First-principles data

r2SCAN with semicore states gives an In atom (bonded to 6 O at 2.09 to 2.44 Å) in amorphous ternary oxide containing indium and zinc in a mole ratio of 1 to 3 (non-defective cell, melt-quench realization 4) (remark: such values missed their lab check, which had only other elements; a learned potential made the glass; the sign means little, as η is near 1) a C_Q(¹¹⁵In) of 211 MHz. r2SCAN+rVV10 gives anatase TiO2 with 4 Ga for Ti and 4 Ta for Ti in 8 formula units (lowest arrangement found, stress-free) (remark: this method missed its lab check; these methods wrongly put other TiO2 phases below rutile) an energy relative to rutile of 66.6 meV per formula unit. PBE0-D3(BJ)//ωB97X-D3(BJ) predicts that the gas-phase dissociative electron attachment e⁻ + BMe2(NH3) → BMe(NH3) + CH3⁻ (remark: not checked against measurements) has a thermochemical threshold E<sub>th</sub>(0 K) of 3.93 eV. r2SCAN ΔSCF on r2SCAN+rVV10 geometries predicts that a C atom (bonded to 2 H, C and Ru; one of 2 alike) of intact adsorbed tricarbonyl(2,3-dimethylbutadiene)ruthenium on bare TiN(100) (coverage 0.86 per nm²) (remark: not checked against measurements; the hole is probably overscreened in this small cell; a charge-transfer final state, so the main line may lie higher) has a core-level C 1s binding-energy shift (relative to C bonded to 2 H, C and Ru in gaseous Ru(dmbd)(CO)3, after adding the adsorbate-free surface's work function) of -2.71 eV and a final-state (screening) part of the C 1s shift (relative to C bonded to 2 H, C and Ru in gaseous Ru(dmbd)(CO)3, after adding the adsorbate-free surface's work function) of -1.79 eV. transition-state theory on optB88-vdW//r2SCAN+rVV10 predicts that the reaction Ru(dmbd)(CO)3 → C9H9O3Ru* + H* (by C-H scission; Ru(dmbd)(CO)3 = tricarbonyl(2,3-dimethylbutadiene)ruthenium) at a full inhibitor layer of aniline (bound by aniline → C6H6N* + ½ H2; 1.9 per nm²) on clean Ru(0001) (1.57 nm² surface unit cell, gas-phase pressure of 10 Pa) (remark: not checked against measurements; an unconfirmed saddle; other bonds change too; with estimated vibrations) has a log10(r<sub>net</sub> / s⁻¹) per site at 150 °C, competing reactions neglected of 4.2, a log10(r<sub>net</sub> / s⁻¹) per site at 250 °C, competing reactions neglected of 4.1 and a log10(r<sub>net</sub> / s⁻¹) per site at 350 °C, competing reactions neglected of 4.1. r2SCAN+rVV10 gives wurtzite AlN with Mg on 12.5% of the cation sites and Ti on 12.5% of the cation sites (stress-free, one quasi-random Al36Mg6Ti6N48 cell, uniform polarization reversal through the layered hexagonal structure) an average anion displacement during polarization switching, measured against the cations of 1.131 Å and a mean effective charge of an anion over its switching displacement of -3.02 e. LDA on r2SCAN+rVV10 geometries gives an unsupported ultrathin film of alpha-phase Al<sub>2</sub>O<sub>3</sub> (corundum, R-3c) consisting of 2 cation layers parallel to (11-20) (indices based on a 4.8 × 4.8 × 13.0 Å unit cell, bare surfaces) (remark: not checked against measurements; it may have no barrier to the lower form; only metastable) a surface energy γ (mean of both faces) of 2.29 J m⁻², an energy relative to the bulk α (corundum, R-3c) phase of 1272.1 meV per cation and a magnitude of the vacuum potential step across the slab of 0.00 eV. transition-state theory on HSE06-D3(BJ)//r2SCAN+rVV10 gives the reaction [C2H5O]* + MoCl5 → Cl* + [C2H5O]MoCl4 at a full inhibitor layer of ethanol (bound by EtOH + OH* → C2H5O* + H2O; 3.4 per nm²), less one molecule per cell, on a-MoO<sub>3</sub> surface (4.1 OH nm⁻²) representing the native oxide of molybdenum (1.46 nm² surface unit cell, gas-phase pressure of 10 Pa) (remark: not checked against measurements; one patch of a glass that a learned potential made; with estimated vibrations) a lg(k/s⁻¹) for the reaction starting from the adsorbed state, 400 °C of 8.7. PBE0-D3(BJ)//ωB97X-D3(BJ) gives the gas-phase dissociative electron attachment e⁻ + TaO2H → TaO2⁻ + H (remark: not checked against measurements) a thermochemical threshold E<sub>th</sub>(0 K) of 0.83 eV. DFT-LDA gives a perovskite (SrTiO<sub>3</sub>)_8 cell with 1 O missing and Al occupying 2 of the Ti positions (lowest arrangement found, stress-free, space group Amm2, pseudocubic axes a ≤ b ≤ c) (remark: the same calculation in r2SCAN+rVV10 missed its lab check; the cell is polar, so this may be a frozen ferroelectric's response; omits the quantum motion that keeps real SrTiO3 non-polar) a polar soft-mode frequency ω<sub>SM</sub> along a of 156 1/cm, a polar soft-mode frequency ω<sub>SM</sub> along b of 156 1/cm, a polar soft-mode frequency ω<sub>SM</sub> along c of 78 1/cm, a Δε<sub>soft</sub>/ε<sub>ion</sub> along a of 0.24, a soft-mode share of the b-axis lattice permittivity of 0.24 and a soft-mode dielectric strength normalised to the sum over all polar phonons (E ∥ c) of 0.69. r2SCAN+rVV10 predicts that an orthorhombic (Pca2_1) ZrO<sub>2</sub>(111) ferroelectric capacitor with Ru(0001) electrodes at zero bias (4 cation planes thick, hcp Ru strained to fit the film, abrupt single-domain model, polarization counted from cubic fluorite, at the interface that the polarization points toward) (remark: not checked against measurements) has an interfacial separation (outermost film cations to first electrode plane) of 2.78 Å, an interface-plane rumpling on the electrode side of 0.15 Å, an electrode Bader charge (half nearest the interface) of -0.79 e/nm², a mean Bader charge on the outermost oxygen atoms of the film of -1.27 e and a maximum O–cation rumpling at the film's termination (positive for O outward) of 0.78 Å. transition-state theory on r2SCAN+rVV10 predicts that the reaction Hf-O + H2 → Hf-H + H-O of one molecule with one Hf-O bond in HfO<sub>2</sub> in non-crystalline form (one bond chosen for product stability, 1.91 Å long, coordination 6 O at the attacked Hf and 2 Hf at the leaving O, angle at that O 140°) (remark: not checked against measurements; a learned potential made the glass; other bonds change too; the search is unsure in glasses with a metal; the attacked bond doesn't fully break; no tunnelling or back reaction) has a log₁₀ k<sub>eff</sub> (effective rate per bond in s⁻¹, equilibrium with 1 bar gas, 400 °C) of -6.9 and a log₁₀ k<sub>eff</sub> (effective rate per bond in s⁻¹, equilibrium with 1 bar gas, 900 °C) of -1.3.